Simulation summary

Hf4AlP (100) (space group #97), slab thickness = 9.8 Å by HSE06 → work function 3.11 eV
BaPd2SnSb (010) (space group #11), slab thickness = 4.7 Å by WC → work function 3.35 eV
Hf2TaSe6 (space group R-3), sheet, 3 layers by r2SCAN+D3(BJ) → work function 5.00 eV
bcc V (0001), slab thickness = 10.6 Å by TM → work function 4.01 eV; vs lab value: V (Im-3m): work function = 4.4 eV
VTlF2, (11-20) film, about 10 Å thick (on the ordered crystal's own axes), with Al for the outermost Tl by PBEsol → work function 3.33 eV
YScIrZn, thin (110)-oriented layer, approximately 10 Å thick by WC → work function 3.36 eV
ScAuIn (10-10) (space group #194), slab thickness = 4.1 Å by HSE06 → work function 3.13 eV
TaMo (100) (space group #12), slab thickness = 11.9 Å by MS0 → work function 3.90 eV
Ca4RhAu3 (10-10) (space group #166), slab thickness = 5.7 Å by r²SCAN → work function 2.87 eV
In2AlF6 (010) (space group #12), slab thickness = 3.6 Å by LDA (remark: doubtful) → work function 6.08 eV
Mg2Sc2Ag3 (space group R-3m), (10-11) surface, 8.1 Å film by r²SCAN → work function 3.51 eV
CaAuCuGe2 (space group I-4m2), (100) surface, 8.5 Å film by HSE03 → work function 4.15 eV